[r2SCAN] orthorhombic Er2EuS4 (space group Pnma): distance between the nearest erbium and sulfur atoms = 2.65 Å, distance between the nearest europium and sulfur atoms = 3.03 Å
[r²SCAN+U+rVV10] KCo2PdBr8 (space group P-1): computed lowest direct bandgap = 0.47 eV
[r2SCAN] YbPdAs (space group P-62m): Drude plasma energy ħΩ_p = 2.35 eV, Fermi velocity vF (rms) = 1.33 ×10⁵ m/s, ρ0λ product = 21.5 ×10⁻¹⁶ Ω m², ħω_p,min = 1.83 eV, maximum Drude plasma frequency = 3.13 eV, best-axis ρλ = 13.7 ×10⁻¹⁶ Ω m²
[r2SCAN] cubic ZnCo2Ta (space group Fm-3m): CIE L* = 77, CIELAB a* = 0.00, b* value = -3, C*ab = 3